DFT (PBE) gives tetragonal Pb3SnSeTe3 (No. 123) (remark: doubtful) a shear modulus (Hill average) of 25.37 GPa, a Young's modulus (Hill average) of 62.94 GPa, an elastic constant C11 of 73.51 GPa, an elastic constant C12 of 42.64 GPa, an elastic constant C13 of 6.23 GPa and an elastic constant C33 of 106.5 GPa.
Stillinger-Weber (force field) predicts that monoclinic Zn7CdS4Se3Te (No. 6) has a shear modulus (Hill average) of 35.25 GPa, a Young's modulus (Hill average) of 92.22 GPa, a highest zone-centre vibration of the computed cell of 440.0 cm⁻¹ and an energy of mixing from Cd8S4Se3Te and Zn8S4Se3Te in the Pm structure of 9.680 meV/atom.
PET-OMat-S+D3(BJ) (machine-learned potential) gives tetragonal YScN2 (No. 123) a shear modulus (Hill average) of 138.1 GPa, a Young's modulus (Hill average) of 327.8 GPa, an elastic constant C11 of 356.4 GPa, an elastic constant C12 of 85.09 GPa, an elastic constant C13 of 80.19 GPa and an elastic constant C33 of 367.6 GPa.
PET-OMat-S (machine-learned potential) predicts that rhombohedral GaAl4As3Sb2 (No. 160) has a shear modulus (Hill average) of 32.20 GPa, a Young's modulus (Hill average) of 81.08 GPa, an elastic constant C11 of 102.4 GPa, an elastic constant C12 of 33.58 GPa, an elastic constant C13 of 29.37 GPa and an elastic constant C33 of 115.4 GPa.
PET-OMAD-S+D3(BJ) (machine-learned potential) predicts that trigonal Mg4SnSi3N8 (No. 156) has a shear modulus (Hill average) of 77.31 GPa, a Young's modulus (Hill average) of 198.6 GPa, an elastic constant C11 of 271.6 GPa, an elastic constant C12 of 109.5 GPa, an elastic constant C13 of 83.44 GPa and an elastic constant C33 of 285.0 GPa.
PET-OMAD-S+D3(BJ) (machine-learned potential) predicts that W2Mo2Te5Se3 (Cm) has a shear modulus (Hill average) of 45.91 GPa and a Young's modulus (Hill average) of 112.5 GPa.
PET-OMat-S (machine-learned potential) gives Fe2CoNi3 (C2) a shear modulus (Hill average) of 77.74 GPa and a Young's modulus (Hill average) of 204.7 GPa.
DFT (PBE) gives monoclinic Ga4ScAlN6 (No. 8) a shear modulus (Hill average) of 84.28 GPa, a Young's modulus (Hill average) of 216.3 GPa, a highest zone-centre vibration of the computed cell of 706.8 cm⁻¹, an energy of mixing from Ga2AlN3 and Ga2ScN3 in the Cm structure of 8.104 meV/atom, a Poisson's ratio (Hill average) of 0.284 and a longitudinal speed of sound in a polycrystal of 7.466 km/s.
DFT (r2SCAN) predicts that fcc yttrium (No. 225) (remark: doubtful) has a shear modulus (Hill average) of 17.61 GPa, a Poisson's ratio (Hill average) of 0.299, a longitudinal speed of sound in a polycrystal of 3.712 km/s, a transverse speed of sound in a polycrystal of 1.987 km/s and an elastic Debye temperature of 205.8 K. In the lab, Y (P63/mmc) shows a Debye temperature of 268 K (0 K, calorimetric). In the lab, Y (hcp, P63/mmc) shows a shear modulus of 25.8 GPa and a Poisson's ratio of 0.265 (production-grade metal). In the lab, Y (α, P63/mmc) shows a longitudinal speed of sound of 4280 m/s and a transverse speed of sound of 2420 m/s.
SevenNet-0 (machine-learned potential) predicts that monoclinic Au3Cd2 (No. 12) has a shear modulus (Hill average) of 7.49 GPa and a Young's modulus (Hill average) of 21.86 GPa.
PET-OMat-S (machine-learned potential) predicts that orthorhombic SnSi2CGe2 (No. 44) has a shear modulus (Hill average) of 55.03 GPa, a Young's modulus (Hill average) of 135.5 GPa, a Poisson's ratio (Hill average) of 0.231, a Vickers hardness (empirical estimate) of 8.309 GPa, a longitudinal speed of sound in a polycrystal of 5.783 km/s and a transverse speed of sound in a polycrystal of 3.420 km/s.
PET-OMat-S (machine-learned potential) gives trigonal NiFePdCo (No. 157) a shear modulus (Hill average) of 73.71 GPa, a Young's modulus (Hill average) of 170.1 GPa, a highest zone-centre vibration of the computed cell of 272.0 cm⁻¹ and an energy of mixing from NiFe2Co and NiPd2Co in the P-6m2 structure of -31.37 meV/atom.